First-principles data

According to harmonic transition-state theory on rev-vdW-DF2, breakdown of (CH3)2NNH2* into N(CH3)2* and NH2* on an Ir(111) surface carrying a preadsorbed Cl layer of 7.8 atoms per nm² (slab cell with a surface area of 1.03 nm²) (remark: this method missed its lab check on clean surfaces' barriers; the barrier may be too high, as the path starts above the reactants' lowest state; the saddle has no imaginary mode on a rigid slab; the layer rearranges into a higher form than its reference, and a lower one may exist; the search may have missed a lower arrangement of the layer; may be too fast, as any rise to the separated fragments isn't counted) has a decadic logarithm of the forward rate coefficient in s⁻¹ at 200 °C of -2.1, a decadic logarithm of the forward rate coefficient in s⁻¹ at 300 °C of 0.7 and a decadic logarithm of the forward rate coefficient in s⁻¹ at 400 °C of 2.6.

According to LAK ΔSCF on r²SCAN geometries, an In atom (with a share of the trapped electrons; neighbours O at 2.15, 2.18, 2.23, 2.53 and 2.65 Å; nearest metal Zn at 3.13 Å; 1.75 Å from the defect) at an O vacancy (charge 0; the missing O was bonded to 2 In and 2 Zn; nearest metals In at 1.6 Å, In at 1.8 Å, Zn at 2.3 Å, Zn at 2.5 Å and Zn at 3.2 Å) in amorphous In-Ga-Zn oxide (In:Ga:Zn = 3:1:1) (remark: not checked against measurements; a learned potential made the glass; includes a lasting rearrangement of the glass) has an In 3d chemical shift in binding energy, referenced to the average of all In sites in the defect-free film of -0.06 eV.

At the HSE06 on r²SCAN+rVV10 geometries level, antipolar Pbca-ZrO2 with 3.12% of the host cations replaced by zinc and 1.56% of the oxygen sites left vacant to compensate (coherent with the (111) plane of the polar phase at 0% biaxial strain, in its own most stable orientation, one SQS supercell (Zr31ZnO63)) (remark: not checked against measurements) shows an energy relative to the polar o-phase (Pca2_1) film of -0.9 meV per formula unit.

According to hybrid DFT (HSE06), C-on-O substitutional defect near the amorphous Al2O3/amorphous InGaZn4O7 heterointerface (0.3 Å from interface 1 on the amorphous Al2O3 side) (remark: one site in one model; includes a wider rearrangement of the stack; its depth differs with its charge; this method missed its lab check) has a (+6/+4) charge transition level above the a-InGaZn4O7 VBM of 1.90 eV.

At the DFT (r2SCAN) level, an In atom (bonded to 5 O at 2.08 to 2.15 Å) in a-In-Ga-O (cation ratio In:Ga = 2:1) (sample 8, generated by quenching, no defect introduced) (remark: such values missed their lab check, which had only other elements; a learned potential made the glass) shows a C_Q(¹¹⁵In) of 225 MHz and an EFG asymmetry parameter η of 0.06.

At the DFT (r2SCAN) level, an O atom (bonded to 2 In and 1 Ga; 1.74 Å from the defect) at interstitial H (charge -1; as a hydroxyl; nearest metals Ga at 2.4 Å, In at 2.4 Å, In at 2.5 Å, In at 2.7 Å and In at 3.5 Å) in a-In-Ga-O (cation ratio In:Ga = 3:1) (remark: such values missed their lab check; a learned potential made the glass; metals trap two of the electrons, and in HSE06 such forms are almost never as stable as charge +1; includes a lasting rearrangement of the glass) shows a ¹⁷O NMR quadrupolar coupling parameter C_Q of 4.25 MHz and an EFG asymmetry parameter η of 0.59.

According to B3LYP-D4/C-PCM, the first intermediate in the aqueous cleavage of the Si-O bond of SiF3-OTi(OH)3 (a cluster model of a silicate of Ti) by HF (3 further explicit waters, etchant at 1 mol/L, associative path; at this point: adduct) has a Si–O distance to the leaving group of 1.643 Å.

According to binary-encounter-Bethe (BEB) theory on G0W0 levels//ωB97X-D3(BJ), gaseous SbOBr3 (name: tribromooxoantimony) (remark: not checked against measurements) has a Maxwellian EII rate coefficient at kT_e = 2 eV of 4e-16 m³/s, a Maxwellian EII rate coefficient at kT_e = 3 eV of 3.7e-15 m³/s, a Maxwellian EII rate coefficient at kT_e = 5 eV of 2.5e-14 m³/s and a Maxwellian EII rate coefficient at kT_e = 10 eV of 1.3e-13 m³/s.

According to r²SCAN on HSE06 geometries, the oxygen–scandium complex (O_i–Sc_Si) in 4H-SiC (polytype: 4H, site: Si (k), charge: 0, electron spin: 1/2, symmetry: ~Cs) has a spin population summed over all C atoms of 0.80 electrons, a spin population summed over all O atoms of 0.08 electrons, a spin population summed over all Sc atoms of 0.07 electrons and a spin population summed over all Si atoms of 0.05 electrons.

According to hybrid DFT (HSE06), the gallium–aluminum complex (GaIn–AlIn) in bixbyite In2O3 in Ia-3, No. 206 (charge +1, spin 1/2, on the In site with 6 O at a mean 2.18 Å and the In site with 6 O at a mean 2.19 Å, about C1 symmetry, nucleus: O with 4 In at 2.12 to 2.27 Å, 2.71 Å from the atom with the most spin) has a ¹⁷O HFC principal value Aii (lowest in magnitude) of 2.27 MHz, a ¹⁷O A-tensor eigenvalue of intermediate magnitude of 2.61 MHz, a ¹⁷O principal hyperfine coupling constant (largest in magnitude) of -29.2 MHz and an A_iso^core(¹⁷O) of 8.91 MHz.

According to HSE06 (relaxed in HSE06), interstitial O in amorphous In-Ga-Zn oxide (In:Ga:Zn = 1:3:6) (remark: a learned potential made the glass; not checked against measurements, and a related check on crystals missed) has a site-to-site standard deviation of the effective correlation energy U of 0.47 eV.

According to PW6B95-D3(BJ)//ωB97X-D3(BJ), the ligand redistribution TiH2F2(g) + SiH4(g) → TiH3F(g) + SiH3F(g) (remark: not checked against measurements) has a molar reaction enthalpy ΔrH at T = 298 K of 110.4 kJ mol⁻¹.

At the RPBE + harmonic transition-state theory on rescaled rev-vdW-DF2 geometries and vibrations level, Cl out-diffusion at the Al-terminated γ-TiAl(110) surface (indices of the four-atom cell, 1.5 Cl atoms/nm², from its most stable site 2.15 to 5 Å deep to that up to 2.15 Å deep) (remark: not checked against measurements; metastable, as a structure with a displaced host atom lies lower; the saddle leads to a state with a displaced host atom) shows a decadic logarithm of the 200 °C rate coefficient in s⁻¹ of -2.1, a decadic logarithm of the 300 °C rate coefficient in s⁻¹ of 0.5 and a decadic logarithm of the 400 °C rate coefficient in s⁻¹ of 2.4.

At the harmonic transition-state theory on rev-vdW-DF2 level, the transfer of one iodine atom from CH3CH2I* to the surface, leaving C2H5*, on Mo(110) initially covered with 2.3 EtCp groups/nm² (slab cell with a surface area of 1.75 nm²) (remark: this method missed its lab check on clean surfaces' barriers; the barrier may be too high, as the path starts above the reactants' lowest state; the barrier may be too low, as DFT didn't follow the whole path) shows a decadic logarithm of the forward rate coefficient in s⁻¹ at 200 °C of 9.4, a decadic logarithm of the forward rate coefficient in s⁻¹ at 300 °C of 10.0, a decadic logarithm of the forward rate coefficient in s⁻¹ at 400 °C of 10.5 and a log10 of the reverse reaction rate per site in s⁻¹ at unit coverages and 300 °C of -5.8.

At the r²SCAN with HSE06 band edges + a polaron self-interaction correction level, calcium on the zirconium site (CaZr) in HfZrO4 in Cmmm, No. 65 (growth conditions chosen to minimise the dopant's formation energy, chemical potentials of -5.74 eV (Ca) and -9.04 eV (Zr) referenced to the elements) (remark: the host itself is unstable; the chemical potentials are unsure; not checked against measurements) shows a ΔEf(q = -1) with the Fermi energy at the VBM of 4.45 eV.

At the hybrid DFT (HSE06) level, Nb on Al's site in α-Al2O3 in R-3c (charge 0, spin 1, about C3 symmetry, nucleus: Nb with 6 O at 2.04 to 2.13 Å, part of the defect and with the most spin) shows a Voronoi spin population of the atom of 1.508 electrons, a Ns↑ − Ns↓ in the atom's PAW sphere of 0.010 electrons, a spin-up minus spin-down p occupation in the atom's PAW sphere of 0.013 electrons and a d-orbital spin population in the atom's PAW sphere of 1.506 electrons.

According to r²SCAN-D4//ωB97X-D3(BJ), the pre-reaction adduct of WCl5 with the OSiH2OSiH2OSiH2OSiH2 ring en route to W(OSiH2OSiH2OSiH2OSiH2Cl)Cl4 in the gas phase (doublet; second reactant: a molecular model of a siloxane ring of four Si; surface modeled: silica) (remark: not checked against measurements; strong spin-orbit coupling is left out) has a ΔH(298 K) relative to separated reactants of -36.0 kJ mol⁻¹.

At the hybrid DFT (HSE06) level, a Hf atom (bonded to 5 O at 1.90 to 2.17 Å; 3.1 Å from the defect's centre; 2.3 Å into the amorphous HfO2 from the interface) at an O vacancy with 2 La in place of 2 Hf beside it (charge 0; 1.6 Å into the amorphous HfO2 from the interface) in a stack of amorphous HfO2/amorphous In2O3 heterostructure (remark: one small model of the interface; includes a wider rearrangement of the stack) shows a ground-state Hf partial charge from intrinsic atomic orbitals of 1.56 e.

At the r²SCAN+rVV10 level, the reaction Ta-N-H* + Ti(NMe2)4 → Ta-N-Ti(NMe2)3* + HNMe2 (next cycle's ligand exchange; following N-H* + TaCl5 → N-TaCl4* + HCl and then N-TaCl4* + NH3 → N-TaCl3(NH2)* + HCl and then N-TaCl3(NH2)* + NH3 → N-TaCl2(NH2)2* + HCl and then N-TaCl2(NH2)2* + NH3 → N-TaCl(NH2)3* + HCl and then N-TaCl(NH2)3* + NH3 → N-Ta(NH2)4* + HCl; the grafted Ta is bonded to one NH of the surface) on β-Si3N4(0001) slab with 6.0 NH2 and 6.0 NH surface sites per nm² (A_cell = 1.50 nm²) (remark: other bonds change too) shows a surface-normal dipole of the simulation cell at the TS minus that of the surface before reaction (positive outwards) of -0.02 e Å.

At the transition-state theory with Eckart tunneling on ωB97M-V//ωB97X-D3(BJ) level, the homogeneous gas-phase protolytic reaction between GeH4 and CH3CH(CH3)OH producing GeH3OCH(CH3)2 and H2 (remark: this method missed its lab check on rates) shows a decadic logarithm of the fraction of reactive collisions in the infinite-pressure limit at 100 °C of -28.4, a decadic logarithm of the fraction of reactive collisions in the infinite-pressure limit at 200 °C of -23.5, a decadic logarithm of the fraction of reactive collisions in the infinite-pressure limit at 300 °C of -20.1 and a decadic logarithm of the fraction of reactive collisions in the infinite-pressure limit at 400 °C of -17.7.

According to r²SCAN+rVV10, the band of the torsion of OH bonded to Hf (mixed with the motion of the slab's own bonds; one mode per cell) at the reacting site after the step O-Hf(C5H5)2Cl* + H2O → O-Hf(C5H5)2(OH)* + HCl (earlier: HfCp2Cl2 binds at O-H and loses Cl as HCl) on (101) surface of α-cristobalite SiO2 with 4.9 Q³ silanols/nm² (1.6 nm² per periodic cell) (remark: not checked against measurements; the product may have lower forms; less sure, as it couples to atoms that were held) has an IIR per cell (E ⊥ surface) of 15 km/mol.

According to harmonic transition-state theory on rev-vdW-DF2, the reaction Ti(N(CH3)2)4* → Ti(CH3NCH2)(N(CH3)2)3* + H* on Si-terminated C54-TiSi2(111) precovered with 5.5 I per nm² (slab cell with a surface area of 1.82 nm²) (remark: this method missed its lab check on clean surfaces' barriers; the barrier may be too high, as the path starts above the reactants' lowest state; any barrier to entering the layer is left out; may be too fast, as any rise to the separated fragments isn't counted) has a log10 of the unblocked reaction probability per gas-surface encounter at 300 °C (no blocking by the layer) of -6.4.

At the DFT (r2SCAN) level, an In atom (with a share of the trapped electrons; neighbours O at 2.14, 2.25, 2.35, 2.54 and 2.54 Å; nearest metal Ga at 2.70 Å; 3.58 Å from the defect) at interstitial H (charge -1; as a hydroxyl; nearest metals Zn at 2.5 Å, Zn at 2.5 Å, Ga at 2.6 Å, Ga at 2.6 Å and Ga at 2.9 Å) in amorphous indium gallium zinc oxide with an atomic ratio of In:Ga:Zn = 1:2:1 (remark: such values missed their lab check, which had only other elements; a learned potential made the glass; metals trap two of the electrons, and in HSE06 such forms are almost never as stable as charge +1; includes a lasting rearrangement of the glass) shows a C_Q(¹¹⁵In) of -457 MHz and an EFG asymmetry parameter η of 0.16.

According to LAK on r²SCAN geometries, an H atom (of a hydroxyl; nearest O at 0.983 and 1.62 Å; its O has Ga at 1.96 Å (which has 6 O), Zn at 2.01 Å (4 O), Ga at 2.13 Å (5 O)) at interstitial H (charge -1; as a hydroxyl; nearest metals Zn at 2.4 Å, Ga at 2.4 Å, Ga at 2.4 Å, Ga at 2.5 Å and Ga at 2.7 Å) in amorphous indium gallium zinc oxide with an atomic ratio of In:Ga:Zn = 1:4:1 (remark: such values missed their lab check, which had only other elements; a learned potential made the glass; metals trap two of the electrons, and in HSE06 such forms are almost never as stable as charge +1; includes a lasting rearrangement of the glass) has a ²H quadrupole coupling C_Q (eQV_zz/h) of 0.218 MHz and an EFG asymmetry parameter η of 0.01.